{"compound": "amorphous InGaZnO4", "system": "O atom (bonded to 3 In; 3.10 Å from the defect) at an O vacancy holding one H (charge -1; as H on metal; the missing O was bonded to 3 In and 1 Zn; nearest metals In at 2.1 Å, Zn at 2.3 Å, In at 2.5 Å, In at 2.8 Å and Ga at 3.0 Å)", "method": "LAK on r2SCAN geometries", "remark": "such values missed their lab check; a learned potential made the glass; it may ionize in a larger cell; metals trap two of the electrons, and in HSE06 such forms are almost never as stable as charge +1; includes a lasting rearrangement of the glass", "C_Q (e²qQ/h) of ¹⁷O [MHz]": 5.66}